Computed values

1. Al2Pt (Fm-3m, no. 225), fluorite lattice, pulled along [210], free to deform laterally and in shear: DFT (r2SCAN) transverse strain ε_[001] under an applied tensile strain of 1% -0.4 %, transverse strain ε_[001] under an applied tensile strain of 2.5% -1.0 %, transverse strain ε_[001] under an applied tensile strain of 5% -1.9 %, transverse strain ε_[001] under an applied tensile strain of 7.5% -2.8 %
2. TiN (Fm-3m, no. 225), ordered alloy with P substituting for 1 of 8 N atoms, neutral Ti8N7P cell of symmetry Fm-3m, in tension along [100], other stresses relaxed: DFT (r2SCAN) transverse strain perpendicular to the loading direction and to [010] at 1% tensile strain -0.2 %, transverse strain perpendicular to the loading direction and to [010] at 2.5% tensile strain -0.4 %, transverse strain perpendicular to the loading direction and to [010] at 5% tensile strain -0.8 %, transverse strain perpendicular to the loading direction and to [010] at 7.5% tensile strain -1.2 %, transverse strain perpendicular to the loading direction and to [010] at 10% tensile strain -1.5 %, transverse strain perpendicular to the loading direction and to [010] at 12.5% tensile strain -1.8 %